Computed values

CsCrTe$_{2}$ (R3m); r²SCAN; orientationally averaged effective hole mass (harmonic average) 0.691 m_e; max. atomic spin moment m$_{s}$ 3.405 μ_B
Al2SSe2 (I41md), -3.6% uniaxial strain along [110], other dimensions held; MGGAC; orientationally averaged effective hole mass (harmonic average) 0.708 m_e
Al$_{3}$GaP$_{4}$S$_{12}$Se$_{4}$ (P1); M11-L; orientationally averaged effective hole mass (harmonic average) 1.057 m_e
RbKMgSnTe4 (P4222); r²SCAN; orientationally averaged effective hole mass (harmonic average) 0.936 m_e; energy relative to the I222 ordering 71.56 meV/atom